First-principles data

formula, space group, method, result
Li5SbS, I4_1md, r²SCAN+rVV10, formation energy from the elements -0.97 eV atom⁻¹
KBiSiO5, P321, DFT (r2SCAN), formation energy from the elements -1.87 eV atom⁻¹
Ni5V2O8F4, P-1, hybrid DFT (HSE06), computed VBM–CBM gap 4.05 eV
KAs2Te, Pnma, r²SCAN+rVV10, density 4.01 g/cm³; cohesive energy 2.89 eV atom⁻¹